Computed values

Formula; Symmetry; Theory; States at Fermi level with spin-orbit coupling [per eV per atom]
Cs12PaO7; R-3, no. 148; r2SCAN+rVV10; 0.18